Calculated properties

| compound | symmetry | system | functional | remark | result |
|---|---|---|---|---|---|
| cubic Ac$_2$VAlO$_6$ | Fm$\bar{3}$m | Cd atom occupying an Al lattice site, sublattice concentration 1/4 | DFT (r2SCAN) | doubtful | substitution energy 6.1 eV |
| Mg14YMn | P-6m2 | neutral Y-on-Mg antisite (next to 10 Mg, 1 Mn and 1 Y), 32-atom cell | DFT (PBEsol) | - | mean outward shift of the defect site's first shell of neighbours 0.028 Å; largest shift of a host atom 0.286 Å |
| tetragonal Ta$_2$Al | I4$_1$/amd | - | DFT (r2SCAN) | - | lattice constant a 3.971 Å; lattice constant c 26.04 Å |
| ZrNbO4F | C2/m | - | LDA+U | doubtful | hole mass (harmonic mean over directions) 4.059 m_e |
| palmierite-type Ba$_3$Nb$_2$O$_8$ | - | Ge atom occupying an O lattice site (2-fold site), sublattice concentration 1/32 | hybrid DFT (HSE06) | - | lattice constant a 6.117 Å; lattice constant c 21.61 Å; mean distance from the doped site to its nearest neighbour 2.508 Å; change in volume per atom 2.619 % |
| trigonal ZrI$_3$ | P$\bar{3}$1m | neutral I vacancy defect, supercell size: 24 atoms | HSE06+D3(BJ) | - | calculated widest gap near the Fermi level 0.707 eV |
| Ti4IrAg | P4/mmm | - | DFT (r2SCAN) | - | lattice constant a 3.021 Å; lattice constant c 10.72 Å; density 8.342 g/cm³; mean distance to the nearest neighbour 2.752 Å; mean distance from Ag to its 12 nearest neighbours 2.933 Å |
| BaGeO3 | P212121 | (100) surface, 6.8 Å film | hybrid DFT (HSE06) | - | calculated smallest direct gap 5.152 eV |